DFT results

r2SCAN gives tetragonal tantalum molybdenum carbide (TaMo4C) [#129] a mass density of 11.25 g cm⁻³, an energy above the convex hull of competing phases of -8 meV/atom, a cohesive energy of 6.59 eV/atom and a density of states at the Fermi level of 0.38 per eV per atom.

r2SCAN gives tetragonal Ba3B12O2 [#139] a compression modulus of 123 GPa.

HSE06 gives K3CoTa4Si2O17 [C2/m] a computed energy gap of 3.62 eV.

r2SCAN predicts that MgCo3Zn2 [P3m1] has an enthalpy of formation of -0.05 eV/atom.

r²SCAN+U predicts that trigonal strontium titanium technetium oxide (Sr3Ti2TcO9) [#164] has a stabilisation energy of spiral magnetic order with respect to the lowest-energy collinear order of 7.7 meV per magnetic atom, a spin-spiral rotation angle per unit length of 432 ° per nm, a real-space periodicity of the spiral magnetic order of 8 Å and a canting angle from collinear alignment of the spin spiral's closest spins that rotate relative to each other of 60 deg.

HSE06 gives KCaZnTa2N5 [Cc] a net magnetization of 0.00 μ_B/atom.

r²SCAN+U predicts that tetragonal gallium vanadium oxide (GaV2O4) [#109] has a compression modulus of 207 GPa.

r²SCAN+rVV10 predicts that orthorhombic mercury cadmium beryllium telluride (HgCd2BeTe4) [#26] has an enthalpy of formation of -0.40 eV/atom.

r²SCAN+rVV10 gives rhombohedral nickel chromium fluoride (NiCrF6) [#148] a rigidity modulus of 44 GPa and an elastic modulus of 104 GPa.

PBEsol predicts that the (221) surface of Mo3Fe [Pm-3n] has a surface energy per unit area of 3.30 J m-2.

DD-r²SCANH predicts that rhombohedral barium samarium oxide (Ba3Sm4O9) [#146] (remark: 4f levels left out) has a computed energy gap of 5.94 eV.

r2SCAN predicts that the (10-11) face of hexagonal LaHg2 intermetallic [#194] has a WF of 3.04 eV.

HSE06 predicts that zinc-blende LiF has a computed smallest direct band-gap energy E_g,dir of 10.17 eV. Experimentally, LiF (Fm-3m) has a band gap of 14.2 eV (bulk).

HSE06 gives monoclinic CaB2O4 [#14] a computed smallest direct band-gap energy E_g,dir of 8.49 eV.

r2SCAN gives monoclinic gold gallium silicide (Au2GaSi2) [#11] an enthalpy of formation of -0.09 eV/atom.

r2SCAN gives Cr2C [P-3m1] a computed energy gap of 0.00 eV.